Calculated properties

Calculations on rhombohedral MgCu$_2$Zn$_2$O$_5$ (#160) (constrained to the MgCd$_2$Zn$_2$O$_5$ lattice) with r2SCAN (remark: without LO-TO splitting) yield a highest zone-center phonon of 479 cm-1. Calculations on orthorhombic Sc$_2$Ru$_2$Al (#71) ((001) in-plane biaxial strain of +1.6%) with HSE06 (remark: without LO-TO splitting) yield a highest zone-center phonon of 340 cm-1. Calculations on tetragonal ScPd$_4$ZnGa$_2$ (#123) with HSE06 (remark: without LO-TO splitting) yield a highest zone-center phonon of 257 cm-1. With SevenNet-l3i5 (machine-learned potential), we obtain for Na2PbGeSe4 (Cm) (+1.5% biaxial strain in the (010) plane) (remark: without LO-TO splitting) a highest zone-center phonon of 255 cm-1.